Computed values

crystal & symmetry & theory & electron band mass [m_0] & expt. \\
\hline
K2HfSe3 & Cmcm & r2SCAN+rVV10 & 0.59 & - \\
Ag₆CaF₈ & R-3, rhombohedral & DFT (r2SCAN) & 0.54 & - \\
C₆H₁₆Br₄N₂Pb & P2₁/c, monoclinic & r2SCAN+rVV10 & 0.51 & - \\
Li2CuF5 & C2/c & DFT (r2SCAN) & 10.00 & - \\
CdO₈P₂Pd₂ & Fddd, orthorhombic & DFT (r2SCAN) & 0.95 & - \\
BaGa₂I₈ & C2/m, monoclinic & r2SCAN+rVV10 & 0.44 & - \\
BaCa₂MgTe₄ & Cmcm, orthorhombic & r2SCAN+rVV10 & 0.41 & - \\
BePo & P63mc & r2SCAN+rVV10 & 0.34 & - \\
Dy₂K₂NpSe₆ & C2/m, monoclinic & r2SCAN+rVV10 & 4.70 & - \\
H₆LiRhSr & F-43m, cubic & DFT (r2SCAN) & 0.54 & - \\
BaGeO₆Te & P312, trigonal & DFT (r2SCAN) & 0.51 & - \\
CrGaO₄Zn & Imma, orthorhombic & r2SCAN+U & 0.35 & - \\
Mn(HSO₄)₂·H₂O & P2₁/c, monoclinic & r2SCAN+U+rVV10 & 0.53 & - \\
barium titanate & P-3m1, trigonal & DFT (r2SCAN) & 1.10 & BaTiO3 (phase not stated): electron mass 10 m_e (smallest effective mass, slightly oxygen-deficient) \\
FGaS & Pmn2₁, orthorhombic & r2SCAN+rVV10 & 0.41 & - \\
Ac₂O₄ & C2/m, monoclinic & DFT (r2SCAN) & 0.82 & - \\
Ra3Y2Cu2PtO10 & C2/m & DFT (r2SCAN) & 32.00 & - \\
Ra₃Se₄Sr & Cmmm, orthorhombic & r2SCAN+rVV10 & 0.46 & - \\
CsRbAt2O6 & Pm & DFT (r2SCAN) & 0.44 & - \\
Br₄HIr & C2/c, monoclinic & r2SCAN+rVV10 & 1.50 & - \\
Ac₃Cs₃PuS₈ & R-3m, rhombohedral & r2SCAN+rVV10 & 20.00 & - \\
TlCoIrCl6 & C2 & r2SCAN+U+rVV10 & 30.00 & - \\
Cu₂F₆Na & C2/m, monoclinic & DFT (r2SCAN) & 9.90 & - \\
KSb₂Se₄ & P-1, triclinic & r2SCAN+rVV10 & 0.63 & - \\
C₉H₁₆O₄ & C2/c, monoclinic & r2SCAN+rVV10 & 7.50 & - \\
Cl₁₁Hg₅Tl & C2/m, monoclinic & r2SCAN+rVV10 & 0.60 & - \\
CuSe₃SnY & Cmcm, orthorhombic & DFT (r2SCAN) & 0.56 & - \\
Gd₃LaO₁₆V₄ & C222, orthorhombic & DFT (r2SCAN) & 1.30 & - \\
C3H6N8Na2O4 & P-1 & r2SCAN+rVV10 & 12.00 & - \\
IrO₈Pt₃ & P6₃mc, hexagonal & DFT (r2SCAN) & 15.00 & - \\
C₄H₁₂CuN₁₀O₂ & P2₁/c, monoclinic & r2SCAN+rVV10 & 35.00 & - \\
Br₆InLiPa & P-31c, trigonal & r2SCAN+rVV10 & 25.00 & - \\